Computed values

| Crystal | Space group | Theory | Remark | Result |
|---|---|---|---|---|
| In<sub>3</sub>GaP<sub>3</sub>Bi | Pmm2, #25 | PBE | doubtful: it includes the strain energy of another functional's geometry | formation energy -0.14 eV/atom |
| Mg<sub>2</sub>ScTaO<sub>6</sub> | P4/mmm, #123 | HSE03 | - | theoretical smallest direct gap 2.931 eV |
| Cd<sub>2</sub>Zn<sub>3</sub>S<sub>3</sub>Se<sub>2</sub> | R3m, #160 | MACE-MPA-0+D3(BJ) (machine-learned potential) | - | formation energy -0.70 eV/atom |
| Cd<sub>8</sub>S<sub>2</sub>Se<sub>3</sub>Te<sub>3</sub> | Pm, #6 | PBEsol | - | volume 29.0 Å³/atom |